Crystal; Symmetry; Method; Result
rhombohedral DyZnPO; R3̄m, no. 166; DFT-r2SCAN; ΔEf -2.11 eV per atom
cubic Y₁₂Ni₆Ag; Im3̄, no. 204; DFT-r2SCAN; theoretical band gap 0.00 eV